Simulation summary

Compound & Symmetry & System & Method & Remark & Result \\
\hline
yttrium monosilicide & #63 & 0.2 at% Y above stoichiometry & r²SCAN + dilute-defect thermodynamics & this method missed its lab check on diffusion in compounds; a lower path may exist & apparent activation energy of b-axis diffusion at 300 °C, Si vacancy mechanism, formation plus migration 4.63 eV; apparent activation energy of b-axis diffusion at 300 °C, Y vacancy mechanism, formation plus migration 6.45 eV; effective activation energy for diffusion along b via the Si antisite-vacancy pair at 300 °C (formation + migration) 11.46 eV; effective activation energy for diffusion along b via the Y antisite-vacancy pair at 300 °C (formation + migration) 4.12 eV; effective E$_a$ of diffusion by the divacancy mechanism at 300 °C, b direction, sum of formation and migration energies 5.47 eV; sum of effective formation and migration energies for Si interstitial diffusion along b at 300 °C 6.16 eV \\
lutetium monosilicide & #63 & 0.2 at% Lu above stoichiometry & RPBE + dilute-defect thermodynamics & the same calculation in r2SCAN missed its lab check on diffusion in compounds; a lower path may exist & apparent activation energy of b-axis diffusion at 300 °C, Si vacancy mechanism, formation plus migration 4.17 eV; effective activation energy for diffusion along b via the Lu antisite-vacancy pair at 300 °C (formation + migration) 3.63 eV; effective activation energy for diffusion along b via the Si antisite-vacancy pair at 300 °C (formation + migration) 10.81 eV; effective E$_a$ of diffusion by the divacancy mechanism at 300 °C, b direction, sum of formation and migration energies 4.91 eV \\
niobium disilicide & #180 & 0.2 at% Nb above stoichiometry & PBEsol + dilute-defect thermodynamics & the same calculation in r2SCAN missed its lab check on diffusion in compounds & Q$_{eff}$ for basal-plane diffusion via Si vacancies at 300 °C, E$_f$ + E$_m$ 1.91 eV; effective activation energy for Si interstitial-mediated diffusion in the basal plane at 300 °C (formation + migration) 4.98 eV \\
VSi2 & P6222 & 0.2 at.% excess V & PBEsol + dilute-defect thermodynamics & the same calculation in r2SCAN missed its lab check on diffusion in compounds & E$_a$,eff for V_Si-mediated diffusion along [001] at 300 °C (formation + migration) 2.26 eV; E$_a$,eff for Si_i-mediated diffusion along [001] at 300 °C (formation + migration) 6.13 eV; apparent activation energy for diffusion parallel to c by the V interstitial mechanism at 300 °C, formation and migration energies combined 5.51 eV \\